Computed values

compound & case & theory & remark & Arrhenius activation energy E_a with the adsorbed state as initial state, T = 400 °C [eV] & log10 of the rate constant from the adsorbed state in s⁻¹ at 400 °C \\
\hline
clean copper (100) surface & reaction [C4H9S]* + MoCl5 → Cl* + [C4H9S]MoCl4 at a full inhibitor layer of butanethiol (bound by BuSH → C4H9S* + ½ H2; 5.9 per nm²), 10 Pa gas pressure, 1.01 nm² cell & transition-state theory on rev-vdW-DF2//r2SCAN+rVV10 & not checked against measurements; a lower path may exist; an inhibitor lifts off the surface, over an unknown barrier; each molecule is taken to wait as the bound ion; from a constrained structure, not a true saddle; includes a rearrangement of the surface; other bonds change too; the adsorbed precursor is ionized, so this holds only at about one per cell; the top may be a constrained point on the way into the layer; with estimated vibrations & 2.03 & -3.0 \\